Calculated properties

F2 Li1 N1 Th1 (I4₁/amd) | r²SCAN+rVV10 | magnetic moment 0.00 μB per atom
Bi5 Ca4 Li5 Na2 (I4̄) | r2SCAN | magnetic moment 0.00 μB per atom
Cl6 Mn1 Ra2 (R3̄) | r²SCAN+U | magnetic moment 0.00 μB per atom
Br2 Ca1 (P2₁/c) | r²SCAN+rVV10 | magnetic moment 0.00 μB per atom
Ca5 O14 Te3 (Cmce) | r2SCAN | magnetic moment 0.00 μB per atom
B1 Cs1 H4 S4 (P4/n) | r2SCAN | magnetic moment 0.00 μB per atom
ordered Cs₀.₂₅Na₀.₅Li₀.₂₅N₃ (C2) | r2SCAN | magnetic moment 0.00 μB per atom
O1-NiO2 (P-3m1) | r²SCAN+rVV10 | magnetic moment 0.00 μB per atom
Co1 Cr2 O6 (P4₂/mnm) | r²SCAN+U | magnetic moment 0.33 μB per atom
Cl1 I2 Mo1 (Cmcm) | r²SCAN+U | magnetic moment 0.00 μB per atom
Ti₂AuC MAX phase | r2SCAN | magnetic moment 0.00 μB per atom
Nb6Rh (Cmmm) | PBE | magnetic moment 0.00 μB per atom
I2 V1 (R3̄m) | r²SCAN+rVV10 | magnetic moment 0.00 μB per atom
NaMnSb (P4/nmm) | r²SCAN+rVV10 | magnetic moment 0.00 μB per atom
LiF·2H2O (Pna21) | r²SCAN+rVV10 | magnetic moment 0.00 μB per atom
C1 Lu1 N1 U1 (P4/mmm) | r2SCAN | magnetic moment 0.00 μB per atom